Computed values

compound & case & theory & remark & nuclear quadrupole coupling constant C_Q of ⁷¹Ga [MHz] \\
\hline
amorphous InGaZnO4 & Ga atom (bonded to 4 O; 3.93 Å from the defect) at interstitial H (charge -1; as H on metal; nearest metals Ga at 1.7 Å, Zn at 1.7 Å, Ga at 3.0 Å, In at 3.3 Å and Ga at 3.4 Å) & HSE06 on r²SCAN geometries & such values missed their lab check; a learned potential made the glass; the structure isn't a minimum in HSE06; usually not the lowest form at this charge & 15.0 \\